First-principles data

According to PBE, antimony replacing nickel (Sb_Ni) in NiO (space group R-3m) (1 out of 14) (remark: doubtful: the moment doesn't fit the electron count, so bands are partly filled on this k-mesh) has a net spin moment of the cell of 1.647 μB and a largest spin moment on one atom of 1.348 μB.
At the PBE level, a neutral lithium interstitial (Li_i) in SrIn2P2 (space group P63/mmc) (calculated in a cell of 30 atoms) (remark: doubtful) shows a net spin moment of the cell of 0.136 μB and a largest spin moment on one atom of 0.003 μB.
According to r²SCAN, N substituting for C (site 6 of 6) in SnSi5C6 (space group P3m1) (1 in 24) (remark: doubtful) has a net spin moment of the cell of 0.125 μB and a largest spin moment on one atom of 0.007 μB.
According to r²SCAN+rVV10, aluminum replacing germanium (Al_Ge) in ordered Ge1.5Si1.5N4 (space group P-6) (8.33% Al doping) (remark: doubtful: the moment doesn't fit the electron count, so bands are partly filled on this k-mesh) has a net spin moment of the cell of 0.828 μB and a largest spin moment on one atom of 0.239 μB.
According to PBE+D3(BJ), Cd substituting for In (site 3 of 4) in In2SeS (space group P3m1) (1 in 16) (remark: doubtful: the moment doesn't fit the electron count, so bands are partly filled on this k-mesh) has a net spin moment of the cell of 0.555 μB and a largest spin moment on one atom of 0.030 μB.
According to LDA, germanium replacing arsenic (Ge_As) in K2Be2AsP (space group P-6m2) (1 out of 4) (remark: doubtful: the moment doesn't fit the electron count, so bands are partly filled on this k-mesh) has a net spin moment of the cell of 0.556 μB and a largest spin moment on one atom of 0.175 μB.
At the r²SCAN+rVV10 level, sulfur replacing selenium (S_Se) (next to 3 Bi) in MnBi2Se2Te2 (space group P1) (1 out of 8) shows a net spin moment of the cell of 0.000 μB and a largest spin moment on one atom of 4.342 μB.
At the PBE level, a neutral F interstitial in Mg4S2SeTe (space group P3m1) (32-atom cell) (remark: doubtful: the moment doesn't fit the electron count, so bands are partly filled on this k-mesh) shows a net spin moment of the cell of 0.560 μB and a largest spin moment on one atom of 0.124 μB.
According to revPBE, a neutral hydrogen interstitial (H_i) in ScInAlN3 (space group P3m1) (calculated in a cell of 24 atoms) (remark: doubtful) has a net spin moment of the cell of 0.114 μB and a largest spin moment on one atom of 0.013 μB.
At the PBE+D3(BJ) level, Si substituting for Ga (site 5 of 8) in Ga8Se5S3 (space group P3m1) (4.17% Si) (remark: doubtful) shows a net spin moment of the cell of 0.121 μB and a largest spin moment on one atom of 0.004 μB.
According to r²SCAN+D3(BJ), a neutral cesium vacancy defect (Vac_Cs) (4-fold site) in Cs2Se (space group Pnma) (calculated in a cell of 24 atoms) has a net spin moment of the cell of 0.910 μB and a largest spin moment on one atom of 0.075 μB.
At the LDA level, a neutral germanium vacancy defect (Vac_Ge) in MgGa2GeN4 (space group I-4) (calculated in a cell of 40 atoms) shows a net spin moment of the cell of 4 μB and a largest spin moment on one atom of 0.859 μB.
At the PBEsol level, Hg substituting for Al (site 1 of 2) in Sc3GaAl2N6 (space group P1) (1 in 4) (remark: doubtful: the moment doesn't fit the electron count, so bands are partly filled on this k-mesh) shows a net spin moment of the cell of 0.875 μB and a largest spin moment on one atom of 0.238 μB.
At the r²SCAN level, arsenic replacing sulfur (As_S) (site 1 of 4) in Cd2Zn3S4Se (space group R3m) (6.25% As doping) (remark: doubtful: the moment doesn't fit the electron count, so bands are partly filled on this k-mesh) shows a net spin moment of the cell of 0.778 μB and a largest spin moment on one atom of 0.202 μB.
At the HSE06 level, fluorine replacing oxygen (F_O) (6-fold site) in BaFe2PbO6 (space group P4/mmm) (16.7% F doping) shows a net spin moment of the cell of 8.999 μB and a largest spin moment on one atom of 3.946 μB.
At the SCAN level, Sb substituting for Mg (next to 1 S and 3 Se) in Mg3SSeTe (space group P3m1) (1 in 12) (remark: doubtful) shows a net spin moment of the cell of 1 μB.
At the PBEsol level, a neutral Sc vacancy (site 1 of 3) in Sc5InN6 (space group P-3m1) (36-atom cell) (remark: doubtful: the moment doesn't fit the electron count, so bands are partly filled on this k-mesh) shows a net spin moment of the cell of 0.876 μB and a largest spin moment on one atom of 0.079 μB.
According to revPBE, Bi substituting for Ge in Si4C2SnGe (space group Pm) (1 in 4) (remark: doubtful: the moment doesn't fit the electron count, so bands are partly filled on this k-mesh) has a net spin moment of the cell of 0.814 μB and a largest spin moment on one atom of 0.077 μB.
At the PBE level, Li substituting for Ni (site 3 of 3) in Ni3TeO6 (space group R3) (1 in 12) shows a net spin moment of the cell of 7 μB and a largest spin moment on one atom of 1.523 μB.
According to PBEsol, tin replacing vanadium (Sn_V) in NbVO5 (space group Pnma) (1 out of 4) (remark: doubtful) has a net spin moment of the cell of 0.401 μB and a largest spin moment on one atom of 0.047 μB.
At the optB88-vdW level, a neutral titanium vacancy defect (Vac_Ti) (site 1 of 2) in BaSrTi2O6 (space group R3m) (calculated in a cell of 30 atoms) shows a net spin moment of the cell of 3.975 μB and a largest spin moment on one atom of 0.739 μB.
According to PBE, a neutral Si vacancy in Si2CN4 (space group Aea2) (28-atom cell) has a net spin moment of the cell of 4.001 μB.
According to PBEsol+D3(BJ), carbon replacing nitrogen (C_N) in Sr2NBr (space group R-3m) (1 out of 7) has a net spin moment of the cell of 0.999 μB and a largest spin moment on one atom of 0.314 μB.
According to PBE+D3(BJ), Br substituting for S (site 2 of 4) in W3MoS8 (space group Pmm2) (1 in 16) (remark: doubtful) has a net spin moment of the cell of 0.281 μB and a largest spin moment on one atom of 0.053 μB.
At the PBEsol0 level, a neutral germanium vacancy defect (Vac_Ge) (next to 1 Ge and 3 Si) in ordered Si0.5Ge0.5 (space group P-3m1) (biaxial ε∥ = -1.2% on (0001), 32 atoms/cell) (remark: doubtful) shows a net spin moment of the cell of 0.000 μB.
At the PBEsol level, hydrogen replacing oxygen (H_O) in CaSeO4 (space group I41/a) (1 out of 16) shows a net spin moment of the cell of 1 μB and a largest spin moment on one atom of 0.368 μB.
According to PBEsol, C substituting for N (next to 3 La and 3 Y) in LaY2N3 (space group P-3m1) (1 in 12) has a net spin moment of the cell of 0.982 μB and a largest spin moment on one atom of 0.446 μB.
At the r²SCAN level, lead replacing chromium (Pb_Cr) in CdCr2Se4 (space group I41/amd) (1 out of 8) shows a net spin moment of the cell of 20 μB and a largest spin moment on one atom of 3.190 μB.
At the PBE level, a neutral magnesium vacancy defect (Vac_Mg) in ordered Mg0.75Zn0.25O (space group Pm-3m) (calculated in a cell of 32 atoms) (remark: doubtful: the moment doesn't fit the electron count, so bands are partly filled on this k-mesh) shows a net spin moment of the cell of 0.962 μB and a largest spin moment on one atom of 0.060 μB.
At the LDA level, fluorine replacing sulfur (F_S) (site 1 of 3) in ordered WS1.5Se0.5 (space group R3m) (1 out of 12) (remark: doubtful) shows a net spin moment of the cell of 0.001 μB and a largest spin moment on one atom of 0.000 μB.
At the PBE level, nitrogen replacing oxygen (N_O) (site 4 of 4) in YScSi2O7 (space group C2) (7.14% N doping) shows a net spin moment of the cell of 1 μB and a largest spin moment on one atom of 0.903 μB.
At the RPBE+U level, indium replacing manganese (In_Mn) in CdMnS2 (space group R3m) (25% In doping) (remark: doubtful: the moment doesn't fit the electron count, so bands are partly filled on this k-mesh) shows a net spin moment of the cell of 14.31 μB and a largest spin moment on one atom of 4.487 μB.